Computed values

2H-MoSe2 (P63/mmc) with Te on 2.08% of the Se sites (6.7×10²⁰ cm⁻³), bulk layered crystal, periodic array of neutral dopants, at the undoped r2SCAN+rVV10 lattice, no spin-orbit coupling | LAK on r2SCAN+rVV10 geometries (remark: not checked against measurements) | Ω_cell × rms electron–dopant matrix element M_kk′ for k and k′ 0.63 Å⁻¹ apart at 0.01 eV from the band edge 4 eV Å³
α-Ga2O3 (R-3c) with Si on 3.12% of the Ga sites (1.3×10²¹ cm⁻³), periodic array of neutral dopants, at the undoped r2SCAN lattice, no spin-orbit coupling | HSE06 on r2SCAN geometries (remark: not checked against measurements) | Ω_cell × rms electron–dopant matrix element M_kk′ for k and k′ 0.70 Å⁻¹ apart at 1.31 eV from the band edge 21 eV Å³
rutile GeO2 (P42/mnm) with Hf/(Hf+Ge) = 4.17% (1.5×10²¹ cm⁻³), periodic array of neutral dopants, at the undoped r2SCAN lattice, no spin-orbit coupling | TASK on r2SCAN geometries (remark: not checked against measurements) | Ω_cell × rms electron–dopant matrix element M_kk′ for k and k′ 0.73 Å⁻¹ apart at 1.54 eV from the band edge 31 eV Å³
Zn2SnO4 (P4122):Si_Zn 6.25%, 1.5×10²¹ cm⁻³, periodic array of neutral dopants, site beside 4 O, at the undoped r2SCAN lattice, site symmetry 2, no spin-orbit coupling | TASK on r2SCAN geometries (remark: not checked against measurements; another form is close in energy, and other methods may prefer it) | Ω_cell × rms electron–dopant matrix element M_kk′ for k and k′ 0.81 Å⁻¹ apart at 1.69 eV from the band edge 9 eV Å³
2H-WSe2 (P63/mmc) with S on 2.08% of the Se sites (6.7×10²⁰ cm⁻³), bulk layered crystal, periodic array of neutral dopants, at the undoped r2SCAN+rVV10 lattice, no spin-orbit coupling | LAK on r2SCAN+rVV10 geometries (remark: not checked against measurements) | Ω_cell × rms electron–dopant matrix element M_kk′ for k and k′ 0.64 Å⁻¹ apart at 0.01 eV from the band edge 6 eV Å³
2H-MoSe2 (space group P63/mmc) with Re replacing 4.17% of the Mo atoms (6.7×10²⁰ cm⁻³), bulk layered crystal, periodic array of neutral dopants, at the undoped r2SCAN+rVV10 lattice, no spin-orbit coupling | TASK on r2SCAN+rVV10 geometries (remark: not checked against measurements) | Ω_cell × rms electron–dopant matrix element M_kk′ for k and k′ 0.63 Å⁻¹ apart at 0.01 eV from the band edge 22 eV Å³
BAs (F-43m) with Sn on 3.12% of the B sites (1.1×10²¹ cm⁻³), periodic array of neutral dopants, at the undoped r2SCAN lattice, no spin-orbit coupling | TASK on r2SCAN geometries (remark: not checked against measurements) | Ω_cell × rms electron–dopant matrix element M_kk′ for k and k′ 0.66 Å⁻¹ apart at 0.01 eV from the band edge 4 eV Å³
GaN (P63mc) with Ti on 2.78% of the Ga sites (1.2×10²¹ cm⁻³), periodic array of neutral dopants, at the undoped r2SCAN lattice, site symmetry m, no spin-orbit coupling | r2SCAN meta-GGA (remark: not checked against measurements; another form is close in energy, and other methods may prefer it; dopant states pin the Fermi level, so the carrier count is an estimate) | Ω_cell × rms electron–dopant matrix element M_kk′ for k and k′ 0.61 Å⁻¹ apart at 1.21 eV from the band edge 34 eV Å³
GaN:Y (P63mc, [Y] = 1.2×10²¹ cm⁻³, 2.78% of Ga sites), periodic array of neutral dopants, at the undoped r2SCAN lattice, no spin-orbit coupling | r2SCAN meta-GGA (remark: not checked against measurements) | Ω_cell × rms electron–dopant matrix element M_kk′ for k and k′ 0.61 Å⁻¹ apart at 1.21 eV from the band edge 27 eV Å³
anatase TiO2 (I41/amd) doped with Ta on 3.12% of the Ti sites (9.1×10²⁰ cm⁻³), periodic array of neutral dopants, at the undoped r2SCAN lattice, no spin-orbit coupling | LAK on r2SCAN geometries (remark: not checked against measurements) | Ω_cell × rms electron–dopant matrix element M_kk′ for k and k′ 0.66 Å⁻¹ apart at 0.12 eV from the band edge 4 eV Å³
Sb_Ge-doped rutile-type GeO2 (P42/mnm) at 2.08% Ge-site occupancy (7.5×10^20 cm^-3), periodic array of neutral dopants, at the undoped r2SCAN lattice, no spin-orbit coupling | TASK on r2SCAN geometries (remark: not checked against measurements) | Ω_cell × rms electron–dopant matrix element M_kk′ for k and k′ 0.62 Å⁻¹ apart at 1.07 eV from the band edge 140 eV Å³
4H-SiC (P63mc) with Pb on 1.56% of the Si sites (7.6×10²⁰ cm⁻³), periodic array of neutral dopants, site beside 4 C (hexagonal), at the undoped r2SCAN lattice, site symmetry 3m, no spin-orbit coupling | HSE06 on r2SCAN geometries (remark: not checked against measurements; another form is close in energy, and other methods may prefer it) | Ω_cell × rms electron–dopant matrix element M_kk′ for k and k′ 1.18 Å⁻¹ apart at 0.00 eV from the band edge 18 eV Å³
Zn2SnO4 (P4122):Zr_Zn 6.25%, 1.5×10²¹ cm⁻³, periodic array of neutral dopants, site beside 6 O, at the undoped r2SCAN lattice, site symmetry 2, no spin-orbit coupling | HSE06 on r2SCAN geometries (remark: not checked against measurements; another form is close in energy, and other methods may prefer it) | Ω_cell × rms electron–dopant matrix element M_kk′ for k and k′ 0.81 Å⁻¹ apart at 1.69 eV from the band edge 36 eV Å³
α-Ga2O3:Ge (R-3c) with 1.56% of Ga replaced by Ge (6.5 × 10^20 cm^-3), periodic array of neutral dopants, at the undoped r2SCAN lattice, no spin-orbit coupling | LAK on r2SCAN geometries (remark: not checked against measurements) | Ω_cell × rms electron–dopant matrix element M_kk′ for k and k′ 0.59 Å⁻¹ apart at 1.04 eV from the band edge 70 eV Å³
GaSb (F-43m) with Sn on 6.25% of the Ga sites (1.1×10²¹ cm⁻³), periodic array of neutral dopants, at the undoped r2SCAN+rVV10 lattice, no spin-orbit coupling | TASK on r2SCAN geometries (remark: not checked against measurements) | Ω_cell × rms electron–dopant matrix element M_kk′ for k and k′ 1.03 Å⁻¹ apart at 0.17 eV from the band edge 68 eV Å³
substitutionally Mo-doped MgZnO2 (Pmc21), Mo_Mg on 3.12% of the Mg sites, 6.6×10²⁰ cm⁻³, ordered alloy, periodic array of neutral dopants, at the undoped r2SCAN lattice, site symmetry 1, no spin-orbit coupling | r2SCAN meta-GGA (remark: not checked against measurements; another form is close in energy, and other methods may prefer it) | Ω_cell × rms electron–dopant matrix element M_kk′ for k and k′ 0.56 Å⁻¹ apart at 0.78 eV from the band edge 68 eV Å³